Calculated properties

DFT (LDA) predicts that TiTaNbMo6 (space group P312) (remark: doubtful: it includes the strain energy of another functional's geometry) has a formation enthalpy of -0.10 eV/atom.

r2SCAN+rVV10 predicts that a substitutional O impurity at the N site in W₂NCl₈ (space group P1̄) (1 in 4) has a cell length a of 6.227 Å, a b lattice parameter of 6.296 Å, a c-axis length of 6.921 Å, a mean distance between the dopant and its 2 nearest neighbours of 1.843 Å and a change in average atomic volume of -0.337 %.

DFT-HSE06 predicts that a neutral Nb-on-V antisite (site 2 of 4) in NbVCo2Ge2 (space group Pm) (48-atom cell) has a calculated largest eigenvalue gap in the neighborhood of the Fermi level of 1.586 eV and a calculated E_LUMO − E_HOMO of 1.586 eV.

MACE-MPA-0 (machine-learned potential) predicts that Rh2NiGe (space group Fm-3m) has a mean atomic volume of 13.2 Å³/atom.

DFT-r2SCAN predicts that the (100) surface of CaMn2NP (space group Cmcm) (7.1 Å film) (remark: doubtful) has a spin polarisation of the electronic states near the Fermi level of 0.61 %.

r2SCAN+SOC predicts that the Zr₄TiZn(010) surface (space group Cmmm) (12.9 Å film) has a γ_surf of 1.72 J/m2.

DFT-HSE06 predicts that a substitutional Nb impurity at the Ge site in kesterite copper zinc germanium sulfide (space group I4̄) (1 in 4) has a calculated E_LUMO − E_HOMO of 0.821 eV, a net spin magnetization integrated over the cell of 1 μB and a largest local magnetic moment (spin contribution) of 0.740 μB.

DFT-HSE06 predicts that the (100) surface of Zr2RhAu6 (space group C2/m) (12.0 Å film) has a calculated bandgap energy of 0.00 eV.

DFT-r2SCAN gives Bi₄Se₃O₄ (space group Amm2) a formation enthalpy of -0.93 eV/atom.

DFT-r2SCAN predicts that the La₂PtPd₂(001) surface (space group Immm) (8.0 Å film) has an average distance from each atom to its closest neighbor of 2.865 Å, a film thickness measured between the outermost atomic centers of 7.127 Å and a smallest interatomic separation of 2.820 Å.

DFT-HSE06 predicts that HgBi₂ (space group P3̄m1) (remark: doubtful: it includes the strain energy of another functional's geometry) has a formation enthalpy of 0.05 eV/atom.

DFT-HSE06 predicts that the Mg₂ZrO₄(010) surface (space group C2/m) (6.6 Å film) has an electron affinity χ of 1.67 eV.

r2SCAN+SOC gives a substitutional Sn impurity at the Pt site in L11 PtCu (space group R3̄m) (12.5% Sn) a density of states within about 0.4 eV of the Fermi energy of 0.372 states/eV per atom.

DFT-PBEsol predicts that the Zr₅Ru(100) surface (space group C2/m) (15.4 Å film) has a density of states within about 0.2 eV of the Fermi energy of 1.227 states/eV per atom.

mTASK gives the (110) surface of Mg3Y2Sc (space group P4/mmm) (7.8 Å film) a work function φ of 3.39 eV.

r2SCAN+rVV10 predicts that a neutral N-site vacancy in Ti₃AuN (space group Pm3̄m) (35-atom cell, from the pure elements) (remark: doubtful: it includes the strain energy of another functional's geometry) has a ΔEf of 4.92 eV.

DFT-HSE06 predicts that the (10-10) surface of Ba2SrS3 (space group P-3m1) (11.4 Å film) has an ionization potential of 4.20 eV.

GAM gives the Pd₂Ag₇(101̄0) surface (space group P3̄1m) (17.0 Å film) a density of states within about 0.2 eV of the Fermi energy of 0.304 states/eV per atom.

DFT-r2SCAN gives a substitutional Co impurity at the Ti site in Ni3Sn-type Ti₃In (1 in 18) (remark: doubtful: it includes the strain energy of another functional's geometry) a substitution energy of 0.32 eV.

DFT-PBEsol predicts that Pd₂AuSn₄ (space group R3̄m) has an incompressibility of 98 GPa.

optB88-vdW predicts that Hg substituting for Ga (12-fold site) in Ca3Zn2Ga9 (space group C2/m) (1 in 18) has a density of states within about 0.4 eV of the Fermi energy of 0.333 states/eV per atom.

r2SCAN+D3(BJ) gives a nanosheet of CuV₂F₁₂ (space group P1̄) (1 layer) an average distance from each atom to its closest neighbor of 1.787 Å, a geometric thickness (center to center of the outermost atoms) of 7.123 Å, a cell length a of 4.868 Å and a b lattice parameter of 5.170 Å.

PET-MAD-S 1.6+D3(BJ) (machine-learned potential) predicts that W₄S₆TeSe (space group Pm) has a shear modulus (VRH average) of 36.39 GPa, a Hill-averaged Young's modulus of 90.88 GPa, a highest Γ-point phonon frequency of the simulation cell of 423.9 cm^-1, a mixing enthalpy with respect to R3m W₂S₃Te and R3m W₂S₃Se of -3.988 meV per atom and a Poisson's ratio (Voigt–Reuss–Hill average) of 0.249.

DFT-r2SCAN gives a substitutional Ga impurity at the Si site in orthorhombic platinum silicide (space group Pnma) (12.5% Ga) a density of states within about 0.4 eV of the Fermi energy of 0.209 states/eV per atom.

r2SCAN+rVV10 gives a substitutional Hg impurity at the Al site (site 2 of 2) in CaAl₂O₄ (monocalcium aluminate) (space group P2₁/m) (1 in 16) a substitution energy of 11.17 eV.

r2SCAN+rVV10 gives a substitutional Mo impurity at the Bi site in skippenite (Bi₂Se₂Te) (space group R3̄m) (1 in 14) a net spin magnetization integrated over the cell of 3 μB and a largest local magnetic moment (spin contribution) of 2.266 μB.

PBEsol+D3(BJ) gives CsKAs₂F₈ (space group C2) a hole effective mass (harmonic mean over directions) of 5.672 m₀ and a mixing enthalpy with respect to C2 CsAsF₄ and C2 KAsF₄ of -0.670 meV per atom.

DFT-PBEsol gives Pb₃STe₂ (space group C2/m) an incompressibility of 49 GPa.

DFT-r2SCAN gives the BaIrIn₂(001) surface (space group Cmcm) (12.1 Å film) a work function φ of 3.55 eV.

DFT-HSE06 predicts that a neutral Xe interstitial defect in Y₆RhIn₂ (space group P6̄2m) (27-atom cell) has a density of states within about 0.4 eV of the Fermi energy of 0.786 states/eV per atom.

optB88-vdW gives the K₂MgH₄(100) surface (space group I4/mmm) (10.0 Å film) an electron affinity χ of 0.51 eV.

BEEF-vdW gives TaV₃Cu₂ (space group Amm2) a density of states within about 0.4 eV of the Fermi energy of 0.957 states/eV per atom and a mixing enthalpy with respect to Fmmm V₂Cu and Fmmm Ta₂Cu of 25.78 meV per atom.